{"formula": "GaAl2Bi3", "sg": "P3m1", "case": "on the lattice of GaAl2Sb3", "xc": "PET-OMat-S (machine-learned potential)", "shear modulus (Hill average) [GPa]": 20.66, "Young's modulus (Hill average) [GPa]": 55.63, "elastic constant C11 [GPa]": 89.01, "elastic constant C12 [GPa]": 50.40, "elastic constant C13 [GPa]": 39.21, "elastic constant C33 [GPa]": 106.6}
{"formula": "FeCo2Ga3", "sg": "P4/mmm, no. 123", "case": "+3% biaxial strain in the (001) plane, other dimensions held", "xc": "r2SCAN meta-GGA", "remark": "doubtful: the average over energy may be far from the value at the Fermi level itself, and can even change the other way", "density of states within about 0.2 eV of the Fermi level [states/eV per atom]": 0.625}
{"formula": "Ti3N2O", "sg": "C2/m, no. 12", "xc": "PBEsol+DMFT", "largest lasting moment of a d shell in the paramagnet [μB]": 0.119, "largest instantaneous moment of a d shell [μB]": 1.465, "mass enhancement of the quasiparticles": 1.233}
{"formula": "Ti2PSb", "sg": "P63/mmc", "xc": "vdW-DF2", "volume [Å³ per atom]": 19.6}